First-principles data

When wurtzite-structure AlN with 25% of its cation sites occupied by Y (zero stress, one Al36Y12N48 special quasirandom structure (SQS)) is calculated with PBEsol, the static dielectric constant in the c-plane, strain-clamped is 10.37 and the static k value along c at fixed strain is 13.34. When wurtzite GaN with 8.33% Mg and 8.33% Hf on the cation sublattice ((0001) growth plane, +2% biaxial strain, disorder represented by a single quasi-random Ga40Mg4Hf4N48 supercell) is calculated with LDA (remark: not checked against measurements), the static dielectric constant in the c-plane, strain-clamped is 10.70 and the static k value along c at fixed strain is 12.92. When wurtzite-structure GaN with 8.33% of its cation sites occupied by Gd (zero stress, one Ga44Gd4N48 special quasirandom structure (SQS)) is calculated with r²SCAN+rVV10 (remark: not checked against measurements), the static dielectric constant in the c-plane, strain-clamped is 10.22 and the static k value along c at fixed strain is 11.61. When wurtzite-structure AlN with 8.33% of its cation sites occupied by In ((0001) growth plane, +2% biaxial strain, disorder represented by a single quasi-random Al44In4N48 supercell) is calculated with r²SCAN+rVV10 (remark: not checked against measurements), the static dielectric constant in the c-plane, strain-clamped is 8.46 and the static k value along c at fixed strain is 9.88.